Sc2InAlN4 (space group C2/m) by GGA-PBEsol → shear modulus (Hill average) 130.8 GPa, Young's modulus (Hill average) 323.4 GPa, Poisson's ratio (Hill average) 0.236, longitudinal speed of sound in a polycrystal 8.328 km/s, transverse speed of sound in a polycrystal 4.894 km/s
Ba2NbZrO6 (space group P4/mmm) by MACE-MPA-0 (machine-learned potential) → shear modulus (Hill average) 76.98 GPa, Young's modulus (Hill average) 197.5 GPa, elastic constant C11 284.8 GPa, elastic constant C12 84.89 GPa, elastic constant C13 86.01 GPa, elastic constant C33 279.1 GPa
WPtS2Te2 (space group Cm) by PET-MAD-S 1.6 (machine-learned potential) → shear modulus (Hill average) 23.24 GPa, Young's modulus (Hill average) 60.56 GPa
ordered GaSb0.75P0.25 (space group P-43m) by GGA-PBEsol → shear modulus (Hill average) 34.00 GPa, Young's modulus (Hill average) 85.09 GPa, elastic constant C11 89.72 GPa, elastic constant C12 40.74 GPa, elastic constant C44 42.35 GPa, Poisson's ratio (Hill average) 0.252
InGaAlP3 (space group Imm2) by SevenNet-0 (machine-learned potential) → shear modulus (Hill average) 30.18 GPa, Young's modulus (Hill average) 79.49 GPa, energy relative to the P3m1 (form 1) structure -13.46 meV/atom
ordered Cd0.25Zn0.75O (space group Cm) by MACE-MPA-0 (machine-learned potential) → shear modulus (Hill average) 31.45 GPa, Young's modulus (Hill average) 86.38 GPa, Poisson's ratio (Hill average) 0.373, longitudinal speed of sound in a polycrystal 5.204 km/s, transverse speed of sound in a polycrystal 2.339 km/s, elastic Debye temperature 330.2 K
ordered Sn0.5Si0.5C4 (space group P1), P1 ordered phase, 80% dissimilar pairs by PET-OMat-S (machine-learned potential) → shear modulus (Hill average) 199.6 GPa, Young's modulus (Hill average) 474.1 GPa, highest zone-centre vibration of the computed cell 1110 cm⁻¹, energy relative to the Cm order 27.08 meV/atom
Mg2TiSiO6 (space group R3) by SevenNet-0 (machine-learned potential) → shear modulus (Hill average) 83.36 GPa, Young's modulus (Hill average) 214.6 GPa, elastic constant C11 319.9 GPa, elastic constant C12 138.8 GPa, elastic constant C13 82.96 GPa, elastic constant C33 278.2 GPa
ordered Si0.5Ge0.5 (space group P3m1) by MACE-MPA-0 (machine-learned potential) → shear modulus (Hill average) 45.01 GPa, Young's modulus (Hill average) 113.4 GPa, elastic constant C11 140.4 GPa, elastic constant C12 53.91 GPa, elastic constant C13 38.88 GPa, elastic constant C33 163.4 GPa
NiHfF6 (space group Fm-3m) by GGA-PBE → shear modulus (Hill average) 36.27 GPa, Young's modulus (Hill average) 95.46 GPa, elastic constant C11 201.3 GPa, elastic constant C12 29.04 GPa, elastic constant C44 18.51 GPa, largest spin moment on one atom 1.741 μB
BeCdSeS (space group Pmm2) by SevenNet-l3i5 (machine-learned potential) → shear modulus (Hill average) 23.96 GPa, Young's modulus (Hill average) 63.77 GPa
CaMgS2 (space group R-3m), lattice fixed to that of SrMgS2 by MACE-MPA-0 (machine-learned potential) → shear modulus (Hill average) 26.54 GPa, Young's modulus (Hill average) 65.53 GPa, elastic constant C11 80.94 GPa, elastic constant C12 25.65 GPa, elastic constant C13 15.51 GPa, elastic constant C33 95.21 GPa
Ni2Cu3Al3 (space group P-6m2) by EAM (force field) → shear modulus (Hill average) 19.86 GPa, Young's modulus (Hill average) 56.02 GPa, elastic constant C11 143.2 GPa, elastic constant C12 117.0 GPa, elastic constant C13 63.90 GPa, elastic constant C33 165.3 GPa
Zr2Ta (space group P3m1) by PET-MAD-S 1.6 (machine-learned potential) → shear modulus (Hill average) 14.79 GPa, Young's modulus (Hill average) 42.40 GPa, elastic constant C11 156.1 GPa, elastic constant C12 90.08 GPa, elastic constant C13 73.58 GPa, elastic constant C33 161.4 GPa
pyrite-type RuS2 (space group Pa-3) by PET-MAD-S 1.6 (machine-learned potential) → shear modulus (Hill average) 114.2 GPa, Young's modulus (Hill average) 278.6 GPa, elastic constant C11 374.5 GPa, elastic constant C12 61.07 GPa, elastic constant C44 92.21 GPa, Poisson's ratio (Hill average) 0.220
CoCu (space group Cmmm) by SevenNet-l3i5 (machine-learned potential) → shear modulus (Hill average) 64.27 GPa, Young's modulus (Hill average) 174.4 GPa, Poisson's ratio (Hill average) 0.357, longitudinal speed of sound in a polycrystal 5.675 km/s, transverse speed of sound in a polycrystal 2.678 km/s, elastic Debye temperature 399.3 K